First-principles data

According to DFT (LDA), Cd substituting for Ga (site 7 of 7) in Ga7AlN5As3 in P1 (1 in 14) has a DOS within ~0.4 eV of EF of 0.081 states/eV per atom.

At the DFT-HSE06 level, a neutral Ta_{Nb} center in Ta8Nb2C5 in P-1 (30-atom supercell) shows a DOS within ~0.4 eV of EF of 0.218 states/eV per atom.

According to DFT-r2SCAN, a neutral V_{Al} center (next to 10 Al and 2 Cu) in CuAl7 in Fm-3m (64-atom supercell) has a DOS within ~0.4 eV of EF of 0.368 states/eV per atom.

According to DFT-PBEsol, a neutral H_{i} center in Zr6RhAl2 in P-62m (27-atom supercell) has a DOS within ~0.4 eV of EF of 0.938 states/eV per atom.

At the DFT-HSE06 level, a S_{P} center (next to 6 Nb) in Ta3Nb5As3P5 in P1 (1 out of 10) shows a DOS within ~0.4 eV of EF of 0.232 states/eV per atom.

At the HSEsol level, pentavanadium trisilicide in I4/mcm shows a DOS within ~0.4 eV of EF of 0.478 states/eV per atom.

At the DFT-r2SCAN level, a neutral Ga-on-Cr antisite in CrRh6Ga in P4/mmm (32-atom cell) shows a DOS within ~0.4 eV of EF of 0.937 states/eV per atom, a degree of spin polarisation around EF of 15.59 %, a net magnetic moment of the simulation cell (spin only) of 3.588 Bohr magnetons and a maximum spin magnetic moment on a single atom of 2.392 Bohr magnetons.

At the DFT-HSE06 level, Au6In in R-3 shows a DOS within ~0.4 eV of EF of 0.245 states/eV per atom.

According to DFT (LDA), In5Ga2Sb7 in F222 has a DOS within ~0.4 eV of EF of 0.436 states/eV per atom.

At the DFT-r2SCAN level, a Cd_{Sc} center (15-fold site) in Sc5Si3 in P6_3/mcm (1 out of 20) shows a DOS within ~0.4 eV of EF of 0.589 states/eV per atom.

According to r2SCAN+D4, a neutral Li interstitial in CsRbHgF6 in P3m1 (27-atom cell) has a DOS within ~0.4 eV of EF of 0.583 states/eV per atom.

According to MS-PBEl, a Sb_{Te} center (site 4 of 5) in Hf2Pt2Se3Te5 in Cm (x_Sb = 10%) has a DOS within ~0.4 eV of EF of 0.228 states/eV per atom.

At the vdW-DF2 level, F substituting for O in BaRuO3 in P63mc (8.33% F) (remark: doubtful: the cells may differ in a second way, such as a distortion that only some of them made, so their differences needn't come from the stated change) shows a DOS within ~0.4 eV of EF of 0.549 states/eV per atom.

According to DFT-HSE06, a neutral Vac_{Ir} center (site 2 of 3) in La2VIr4Si3 in P-4m2 (30-atom supercell) has a DOS within ~0.4 eV of EF of 0.424 states/eV per atom, a degree of spin polarisation around EF of -5.86 %, a net magnetic moment of the simulation cell (spin only) of 4.762 Bohr magnetons and a maximum spin magnetic moment on a single atom of 1.482 Bohr magnetons.

According to DFT-PBEsol, substitutional vanadium on the Co site in B2 CoFe (1 out of 16) (remark: doubtful) has a DOS within ~0.4 eV of EF of 0.944 states/eV per atom, a degree of spin polarisation around EF of -57.41 %, a net magnetic moment of the simulation cell (spin only) of 66.58 Bohr magnetons and a maximum spin magnetic moment on a single atom of 2.691 Bohr magnetons.

At the DFT-r2SCAN level, a neutral C_{i} center in Rh3IrGe4 in Pm (32-atom supercell) shows a DOS within ~0.4 eV of EF of 0.268 states/eV per atom.

According to r2SCAN+SOC, YbRhIn5 in P4/mmm (remark: doubtful) has a DOS within ~0.4 eV of EF of 1.394 states/eV per atom.

At the HISS level, MnFe6Co7 in P2/m shows a DOS within ~0.4 eV of EF of 0.257 states/eV per atom, a degree of spin polarisation around EF of -20.52 % and a maximum spin magnetic moment on a single atom of 3.764 Bohr magnetons.

According to TPSS, YFeAl4 in Pmma has a DOS within ~0.4 eV of EF of 0.512 states/eV per atom.

According to SOGGA, Ru3PtNi2 in Pmma has a DOS within ~0.4 eV of EF of 1.477 states/eV per atom.

According to GAM, a Ta_{Zr} center (next to 1 B and 5 N) in Zr5BN4 in I4/m (1 out of 15) has a DOS within ~0.4 eV of EF of 0.298 states/eV per atom.

According to DFT-HSE06, SrPdAg4 in P-6m2 has a DOS within ~0.4 eV of EF of 0.246 states/eV per atom.

At the DFT-PBEsol level, WTi2O6 in C222 shows a DOS within ~0.4 eV of EF of 0.510 states/eV per atom, a degree of spin polarisation around EF of 8.67 % and a maximum spin magnetic moment on a single atom of 0.295 Bohr magnetons.

At the DFT-PBEsol level, a neutral V_{Pd} center (next to 2 In, 8 Pd and 2 Ti) in TiPd6In in P4/mmm (32-atom supercell) shows a DOS within ~0.4 eV of EF of 0.481 states/eV per atom.